Calculated properties

Q: What does vdW-DF2 give for α-strontium?
A: The net spin moment is 0.00 μB/atom.

Task: estimate the r2SCANh result for CuSm₂BaO₅ [No. 62] (remark: in its own antiferromagnetic order; 4f moments left out).
Answer: net spin moment 0.00 μB/atom

Task: estimate the vdW-DF3-opt2 result for FeTi [No. 221].
Answer: net spin moment 0.00 μB/atom

Q: What does r2SCAN+D3 give for Gd-211 (Gd-211) (remark: in its own antiferromagnetic order)?
A: The net spin moment is 0.00 μB/atom.

Q: What does BLYP give for gillespite I (FeBaSi₄O₁₀)?
A: The net spin moment is 0.25 μB/atom.

Q: What does LAK give for Mn₂Sc Laves phase (remark: in its own antiferromagnetic order)?
A: The net spin moment is 0.00 μB/atom.

Task: estimate the revPBE result for orthorhombic bixbyite manganic oxide (remark: in its own antiferromagnetic order).
Answer: net spin moment 0.00 μB/atom

Q: What does r2SCANh give for SnTiNi₂ [No. 225]?
A: The net spin moment is 0.00 μB/atom.

Task: estimate the PBE+U result for BaNiF4 [Cmc21] (remark: in its own antiferromagnetic order).
Answer: net spin moment 0.00 μB/atom

Q: What does r2SCAN give for alpha-manganous sulfide [No. 225] (remark: in its own antiferromagnetic order)?
A: The net spin moment is 0.00 μB/atom.

Q: What does PBE give for Fe₁₄Y₂B [No. 136]?
A: The net spin moment is 1.80 μB/atom.
In experiments on it, the saturation moment per atom is 1.85 μB (tetragonal, 4.2 K).

Task: estimate the revPBE result for AlSc₂ [No. 194].
Answer: net spin moment 0.00 μB/atom

Q: What does r2SCAN give for pentavanadium trisilicide [No. 140]?
A: The net spin moment is 0.00 μB/atom.

Task: estimate the vdW-DF-cx result for Co3Al2Si3O12 [Ia-3d] (remark: in its own antiferromagnetic order).
Answer: net spin moment 0.00 μB/atom

Task: estimate the rVV10 result for Gd5Si3 [P63/mcm].
Answer: net spin moment 4.66 μB/atom

Task: estimate the optB86b-vdW result for Rb2CuCl4 [Cmce] (remark: in its own antiferromagnetic order).
Answer: net spin moment 0.00 μB/atom